[r2SCAN + T-matrix and Boltzmann transport] monoclinic zirconium oxide (P2₁/c), oxygen vacancies, 3-fold O site, q = 0, 1e20 cm⁻³ defects, isotropic average (remark: this method missed its lab check; the change in the bonds probably reaches beyond the atoms calculated; the host's anharmonic force constants fit less well than usual; a lower structure may have been missed; this charge state may not be the stable one): drop in κ_lat at T = 300 K = 11 %, added lattice thermal resistivity Δ(1/κL) at 300 K = 11 m K/kW
[r2SCAN + T-matrix and Boltzmann transport] gallium(III) nitride (GaN), Na interstitial, defect charge +1, conc. 1E20 cm-3, w/o free-carrier scattering, directional avg. (remark: this method missed its lab check on dopants that give free carriers; the defect's scattering is probably a little low): drop in κ_lat at T = 300 K = 40 %, added lattice thermal resistivity Δ(1/κL) at 300 K = 2.8 m K/kW
[r2SCAN + T-matrix and Boltzmann transport] zinc-blende InP (F-43m), C on In's site, charge -1, C relaxed off the site, no free-carrier scattering, 1e20 defects/cm³ (remark: this method missed its lab check on dopants that give free carriers; the defect's scattering is probably a little low; rough, as its electronic state depends on the k-points): drop in κ_lat at T = 300 K = 70 %, added lattice thermal resistivity Δ(1/κL) at 300 K = 36 m K/kW
[HSE06 (partly with r2SCAN force constants) + T-matrix and Boltzmann transport] α-Ga2O3 (R-3c), interstitial Si, charge +4, no free-carrier scattering, 1e20 defects/cm³, averaged over directions (remark: the same calculation in r2SCAN missed its lab check on dopants that give free carriers; the defect's scattering is probably a little low): drop in κ_lat at T = 300 K = 27 %, added lattice thermal resistivity Δ(1/κL) at 300 K = 26 m K/kW
[HSE06 (partly with r2SCAN force constants) + T-matrix and Boltzmann transport] zinc(II) oxide (ZnO), Rh on the Zn site, neutral charge state, spin moment 3 μB, defect density 1×10²⁰ cm⁻³, orientationally averaged (remark: the same calculation in r2SCAN missed its lab check; leaves out scattering by the defect's spin or reorientation): drop in κ_lat at T = 300 K = 32 %, added lattice thermal resistivity Δ(1/κL) at 300 K = 8.8 m K/kW
[r2SCAN + T-matrix and Boltzmann transport] wurtzite beryllia (P6₃mc), B interstitial, defect charge +3, conc. 1E20 cm-3, w/o free-carrier scattering, directional avg. (remark: this method missed its lab check on dopants that give free carriers; the defect's scattering is probably a little low): drop in κ_lat at T = 300 K = 60 %, added lattice thermal resistivity Δ(1/κL) at 300 K = 4.2 m K/kW
[PBEsol (partly with r2SCAN force constants) + T-matrix and Boltzmann transport] AlSb (F-43m), H on Sb's site, neutral, H relaxed off the site, like an interstitial beside a vacancy, 1e20 defects/cm³ (remark: the same calculation in r2SCAN missed its lab check; rough, as an atom is too loosely held to be harmonic): drop in κ_lat at T = 300 K = 83 %, added lattice thermal resistivity Δ(1/κL) at 300 K = 120 m K/kW
[PBEsol (partly with r2SCAN force constants) + T-matrix and Boltzmann transport] zinc-blende GaAs (F-43m), Pt on Ga's site, charge +1, no free-carrier scattering, 1e20 defects/cm³ (remark: the same calculation in r2SCAN missed its lab check on dopants that give free carriers; the defect's scattering is probably a little low; rough, as its electronic state depends on the k-points; the force constants are rough; sensitive to a small gap between the defect's levels): drop in κ_lat at T = 300 K = 64 %, added lattice thermal resistivity Δ(1/κL) at 300 K = 49 m K/kW
[r2SCAN + T-matrix and Boltzmann transport] α-Al2O3 (R-3c), C on Al's site, charge -1, no free-carrier scattering, 1e20 defects/cm³, averaged over directions (remark: this method missed its lab check on dopants that give free carriers; the defect's scattering is probably a little low): drop in κ_lat at T = 300 K = 24 %, added lattice thermal resistivity Δ(1/κL) at 300 K = 7.9 m K/kW
[HSE06 (partly with r2SCAN force constants) + T-matrix and Boltzmann transport] rutile stannic oxide, Mn on the Sn site, neutral charge state, spin moment 3 μB, defect density 1×10²⁰ cm⁻³, orientationally averaged (remark: the same calculation in r2SCAN missed its lab check; leaves out scattering by the defect's spin or reorientation): drop in κ_lat at T = 300 K = 13 %, added lattice thermal resistivity Δ(1/κL) at 300 K = 3.2 m K/kW
[PBEsol (partly with r2SCAN force constants) + T-matrix and Boltzmann transport] gallium(III) antimonide (GaSb), Ta on the Ga site, 1×10^20 uncharged defects per cm³, each with 2 unpaired electrons (remark: the same calculation in r2SCAN missed its lab check; leaves out scattering by the defect's spin or reorientation; the host's gap nearly or wholly closes in this functional; sensitive to a small gap between the defect's levels): drop in κ_lat at T = 300 K = 53 %, added lattice thermal resistivity Δ(1/κL) at 300 K = 37 m K/kW
[HSE06 (partly with r2SCAN force constants) + T-matrix and Boltzmann transport] cubic diamond (carbon), Li interstitial, neutral charge state, 1 unpaired electron, defect concentration 1 × 10²⁰ cm⁻³ (remark: the same calculation in r2SCAN missed its lab check; leaves out scattering by the defect's spin or reorientation; from a small supercell, whose images affect the defect strongly): drop in κ_lat at T = 300 K = 56 %, added lattice thermal resistivity Δ(1/κL) at 300 K = 0.50 m K/kW